Computed values

| compound | system | theory | remark | O 1s binding energy shift in the initial-state approximation, relative to the O mean in the pristine film [eV] | O 1s binding energy shift in the initial-state approximation, relative to the same atom without the defect [eV] |
|---|---|---|---|---|---|
| a-InGaZnO₄ obtained at a quenching rate of 3 K ps⁻¹ | O atom (of a hydroxyl; neighbours Zn at 2.11 Å (which has 5 O), In at 2.24 Å (6 O), Zn at 2.48 Å (5 O); H at 0.988 Å; 0.99 Å from the defect) at interstitial H (charge -1; as a hydroxyl; nearest metals In at 2.5 Å, In at 2.5 Å, In at 2.7 Å, Zn at 2.8 Å and Zn at 2.8 Å) | r2SCAN meta-GGA | not checked against measurements; a learned potential made the glass; it may ionize in a larger cell; metals trap two of the electrons, and in HSE06 such forms are almost never as stable as charge +1; includes a lasting rearrangement of the glass; without the cell's charged background, about 0.2 eV higher per unit of positive charge; with the core hole its sign may differ | 0.19 | 0.77 |